cubic perovskite caesium calcium chloride by SCAN => polycrystalline shear modulus in the Voigt-Reuss-Hill approximation 16.66 GPa, isotropic Young's modulus in the Voigt–Reuss–Hill (VRH) scheme 42.02 GPa, elastic modulus C11 64.46 GPa, elastic modulus C12 11.77 GPa, elastic modulus C44 12.15 GPa
YGaN2 (P4/mmm), under 3 GPa pressure by DFT-PBE => polycrystalline shear modulus in the Voigt-Reuss-Hill approximation 105.0 GPa, isotropic Young's modulus in the Voigt–Reuss–Hill (VRH) scheme 260.1 GPa, elastic modulus C11 322.1 GPa, elastic modulus C12 69.29 GPa, elastic modulus C13 103.7 GPa, elastic modulus C33 296.6 GPa
Mg2SSe (P-4m2) by DFT-PBEsol => polycrystalline shear modulus in the Voigt-Reuss-Hill approximation 16.38 GPa, isotropic Young's modulus in the Voigt–Reuss–Hill (VRH) scheme 44.53 GPa, elastic modulus C11 81.00 GPa, elastic modulus C12 31.11 GPa, elastic modulus C13 46.88 GPa
SrCaFe2O6 (P4/mmm) by SevenNet-l3i5 (machine-learned potential) => polycrystalline shear modulus in the Voigt-Reuss-Hill approximation 61.37 GPa, isotropic Young's modulus in the Voigt–Reuss–Hill (VRH) scheme 157.7 GPa, elastic modulus C11 201.2 GPa, elastic modulus C12 83.55 GPa, elastic modulus C13 82.37 GPa, elastic modulus C33 201.4 GPa
MnFeNi6 (Cmmm) by MACE-MPA-0 (machine-learned potential) => polycrystalline shear modulus in the Voigt-Reuss-Hill approximation 99.54 GPa, isotropic Young's modulus in the Voigt–Reuss–Hill (VRH) scheme 256.1 GPa
In3PAs2 (Imm2) by DFT-PBEsol (remark: doubtful) => polycrystalline shear modulus in the Voigt-Reuss-Hill approximation 26.10 GPa, isotropic Young's modulus in the Voigt–Reuss–Hill (VRH) scheme 68.26 GPa, Poisson's ratio (Voigt–Reuss–Hill average) 0.308, H_V (empirical estimate) 3.941 GPa, isotropic aggregate V_P 4.195 km s⁻¹, polycrystalline shear wave velocity 2.211 km s⁻¹
ordered Cd0.5Hg0.5Se (P-4m2) by DFT-PBEsol => polycrystalline shear modulus in the Voigt-Reuss-Hill approximation 14.79 GPa, isotropic Young's modulus in the Voigt–Reuss–Hill (VRH) scheme 40.52 GPa, elastic modulus C11 76.89 GPa, elastic modulus C12 32.51 GPa, elastic modulus C13 46.37 GPa, elastic modulus C33 62.42 GPa
In4Al2B2Sb3As5 (C2) by PET-OMAD-S+D3(BJ) (machine-learned potential) => polycrystalline shear modulus in the Voigt-Reuss-Hill approximation 29.99 GPa, isotropic Young's modulus in the Voigt–Reuss–Hill (VRH) scheme 78.25 GPa, ΔE relative to the Amm2 configuration 0.195 meV per atom, Poisson's ratio (Voigt–Reuss–Hill average) 0.305, H_V (empirical estimate) 4.528 GPa, isotropic aggregate V_P 4.394 km s⁻¹